DFT results

formula  system  theory  remark  result
slab model of the monoclinic Hf₀.₅Zr₀.₅O₂ (1̄01) surface (P21/c, free-standing, 16 cation layers)  Hf and Zr in alternate planes, bare  r2SCAN+rVV10  not checked against measurements; the k-mesh can miss a band edge  ionisation energy I (mean of top and bottom faces) 6.89 eV; Eea averaged over the two sides 2.59 eV; calculated bandgap (counting any surface states) 4.30 eV
slab model of the monoclinic HfO₂ (001) surface (P21/c, free-standing, 6 cation layers)  with 1 × (O replaced by 2 Cl) on each face per 26 Å² cell  one-shot HSE06 on r2SCAN+rVV10 orbitals and geometries  this method missed its lab check; the k-mesh can miss a band edge  ionisation energy from the bulk band edge (mean of both faces) 9.13 eV
slab model of the monoclinic ZrO₂ (011) surface (P21/c, free-standing, 8 cation layers)  with 1 HF taken up on each face per 38 Å² cell  r2SCAN+rVV10  the same calculation in HSE06 missed its lab check; sensitive to the arrangement of H; the k-mesh can miss a band edge  ionisation energy from the bulk band edge (mean of both faces) 7.58 eV